According to RPBE ΔSCF on r2SCAN+rVV10 geometries, a C atom (in CH3; bonded to 3 H, and to 3 Ta of the surface) of reacted Pt(MeCp)Me3 (split into C8H13Pt (on Ta) and CH3 (on Ta)) on adsorbate-free Ta (110) facet (adsorbed at an areal density of 0.81/nm²) (remark: not checked against measurements; other products may be lower) has a C 1s binding energy plus the adsorbate-free surface's work function, minus the 1s binding energy of C bonded to 3 H and Pt in gas-phase Pt(MeCp)Me3 of -0.56 eV.

At the DFT (r2SCAN) level, the Li-Sr pair (Li$_{\mathrm{i}}$–Sr$_{\mathrm{Hf}}$) in monoclinic HfO$_2$ (spin-polarized, total moment 1 μB at charge state 0 and 0 μB at charge state -1, not the lowest-energy structure but a metastable one at charge state -1) (remark: one charge is never the lowest (negative U); such energies were too low in their lab check) shows a vertical emission energy for radiative electron capture at charge state 0 of 2.81 eV.

At the PBEsol on r2SCAN geometries level, Li diffusing by the vacancy mechanism in trigonal Ta$_2$C (P-3m1) (occupying the Ta lattice site, associated with a missing Ta atom) (remark: not checked against measurements; activation energies built on it missed their lab check) shows a migration energy in the (001) plane of 3.65 eV, an upper bound on the migration barrier for three-dimensional diffusion of 6.00 eV and a maximum saddle-point energy of the dopant-moving jumps, with the lowest dopant–vacancy pair as zero of 2.37 eV.

At the DFT (r2SCAN) level, cation–anion codoped Pca2₁ ZrO$_2$ (Sc on 6.25% of cation sites, Cl on 3.12% of anion sites) (zero external stress, single Zr$_{30}$Sc$_2$O$_{62}$Cl$_2$ SQS cell, concerted ferroelectric switching by O migration across the cation layers via Pbcm) (remark: not checked against measurements) shows a ferroelectric switching barrier of 118.0 meV per formula unit, an energy of the switched state referenced to the as-built state, dopants staying on the same sites of 2.0 meV per formula unit and a half the switched polarization along c of 64.0 μC cm⁻².

According to r2SCAN+rVV10, a neutral N atom on Ge's site in H-covered Ge(001)-2×1 (1.28 nm² cell) (remark: this method missed its lab check; includes a rearrangement of the surface; may include the trapping of the dopant's carrier) has a segregation energy from the ninth to the second atomic layer, negative if favourable of -0.77 eV, an energy change on moving the atom from the ninth to the third layer, between dimer rows of 0.33 eV and a ΔE$_{seg}$ (L9 → L4, trough site between dimer rows), <0 favourable of 0.22 eV.

At the hybrid DFT (HSE06) level, the vacancy-Hf pair (V$_{\mathrm{La}}$–Hf$_{\mathrm{La}}$) in hexagonal La$_2$O$_3$ (charge +1, spin 1/2, about C1 symmetry, nucleus: La with 7 O at 2.26 to 2.81 Å, 3.35 Å from the atom with the most spin) (remark: a lower, rearranged state exists; the isotropic part lacks core polarization) shows a smallest-magnitude principal value of the ¹³⁹La hyperfine tensor of 2.47 MHz, a middle eigenvalue of the ¹³⁹La hyperfine interaction tensor (ordered by absolute value) of 2.73 MHz and a principal ¹³⁹La hyperfine coupling of largest magnitude of 32.2 MHz.

At the LC-ωPBE-D3(BJ)/SMD//B3LYP-D4 level, the wet-etch reaction in which aqueous NH$_2$O⁻ breaks the Si-Si bond of silicon modeled as a SiH$_2$(OH)-SiH$_3$ cluster (with 3 extra explicit water molecules and 1 M etchant, via an associative route) (remark: this method missed its lab check) shows a ΔG of the product complex vs. separated reactants (25 °C) of -94.3 kJ mol⁻¹.

According to rev-vdW-DF2, the reaction WH2Cp2* + H* → WH2(Cp)* + CpH* on W(110) (remark: the saddle is only one stage's, and another may be higher; the barrier may be far too high, as the path may not begin at the reactant's lowest pose; DFT didn't follow the whole path) has a d$_{TS}$(W-C), breaking bond of 3.06 angstrom, a forming C-H bond distance at the TS of 1.10 angstrom, a transition-state imaginary-mode wavenumber with immobile slab atoms, sign dropped of 49 1/cm, a net QTAIM charge on the adsorbate in the transition state of -1.35 e and a zero-point energy correction to the forward activation energy of 0.12 eV.